DFT results

r2SCAN+U run on NiBi2Ag2Li2O8 (P2/m, no. 10) finished: total magnetic moment per atom = 0.00 Bohr magnetons per atom
r2SCAN run on Tl4Rh5Gd (P4/m, no. 83) finished: total magnetic moment per atom = 0.70 Bohr magnetons per atom
LDA run on BaCuBi (P63/mmc), compare: mixture finished: computed Kohn–Sham gap in the local-density approximation (LDA) = 0.00 eV
r2SCAN+U run on Cr2HF7 (I41md) finished: formation energy = -2.73 eV per atom
r2SCAN run on CdLaSr (P4/mbm, no. 127) finished: largest atomic magnetic moment = 0.23 Bohr magnetons, μ_0M_s = 0.00 T, spin polarization ratio at the Fermi energy (absolute value) = 0.0 %, energy of the lowest non-ferromagnetic order relative to the ferromagnetic state = 0.0 meV per magnetic atom
r2SCAN run on PdNaGe (P213, no. 198) finished: mass density = 4.84 g/cm³, density of states at the Fermi level = 0.476 per eV per atom
PBE run on AuNaSe2 (P21/c, no. 14) finished: computed bandgap = 0.92 eV
HSE06 run on BaCuScTe3 (Cmcm) finished: computed min. direct gap = 1.27 eV
r2SCAN+rVV10 run on LaBiO2Te (Cmcm) finished: total magnetic moment per atom = 0.00 Bohr magnetons per atom
r2SCAN run on Sn2Mn4Th (P42/mnm, no. 136) finished: largest atomic magnetic moment = 3.92 Bohr magnetons, μ_0M_s = 0.00 T, spin polarization ratio at the Fermi energy (absolute value) = 0.0 %, energy of the lowest non-ferromagnetic order relative to the ferromagnetic state = -92 meV per magnetic atom
r2SCAN run on PdFe3Sm4O12 (P-1, no. 2) (remark: 4f moments left out) finished: largest atomic magnetic moment = 3.79 Bohr magnetons, μ_0M_s = 0.20 T, spin polarization ratio at the Fermi energy (absolute value) = 100 %, energy of the lowest non-ferromagnetic order relative to the ferromagnetic state = -172 meV per magnetic atom
r2SCAN run on TlGaO2 (P212121) finished: mass density = 7.99 g/cm³, E_compound − E_competing phases = 16 meV/atom, cohesive energy = 4.21 eV per atom